HSE06 predicts that Zr5Ga (P4/mmm) has an incompressibility of 90 GPa. PBEsol predicts that Sc2SeS (R3m) has an incompressibility of 101 GPa. PBEsol gives KLiZnTe2 (I-4m2) an incompressibility of 23 GPa. MACE-MPA-0 (machine-learned potential) gives Na2CdSnSeS3 (P1) an incompressibility of 28 GPa. PBEsol predicts that SnPtO4 (Fdd2) has an incompressibility of 90 GPa. PET-OMat-S (machine-learned potential) predicts that Al5As2Sb3 (Imm2) has an incompressibility of 55 GPa. PET-OMAD-S+D3(BJ) (machine-learned potential) predicts that Cu3VSSe3 (R3m) has an incompressibility of 47 GPa. MACE-MPA-0 (machine-learned potential) predicts that Cs2Ag2HfSe4 (C222) has an incompressibility of 20 GPa. SevenNet-l3i5 (machine-learned potential) predicts that Cd4STeSe2 (Pc) has an incompressibility of 44 GPa. SevenNet-l3i5 (machine-learned potential) gives CaLa2HfO6 (R3) an incompressibility of 104 GPa. LDA predicts that TiSi2-type RuAl2 (at a pressure of 8 GPa) has an incompressibility of 223 GPa. HSE06 gives MgRu2Al3 (P4/mmm) an incompressibility of 127 GPa. PBEsol predicts that Sc8Zr2LiZn (I4/mmm) has an incompressibility of 63 GPa. PBEsol gives Ti2NbN3 (I4/mmm) an incompressibility of 311 GPa. SevenNet-0 (machine-learned potential) predicts that Cu2InO4 (I41/a) has an incompressibility of 139 GPa. rVV10 predicts that H2AsPZrO6 (P3) has an incompressibility of 31 GPa.